First-principles data

At the DFT (PBEsol) level, ordered Ge₀.₄Si₀.₆ (No. 8) (remark: doubtful) shows a mean electron effective mass of 0.24 m_e. At the r2SCAN+D3(BJ) level, a nanosheet of InGa₅Te₆ (+1.2% biaxial strain in its plane) shows a mean electron effective mass of 0.30 m_e. According to DFT (PBE), AlB3P4 (P-43m) (+1.5% uniaxial strain along [111]) has a mean electron effective mass of 0.38 m_e. According to PW91+U, ordered Mg₀.₅Zn₀.₅SnO₃ (No. 146) has a mean electron effective mass of 0.24 m_e.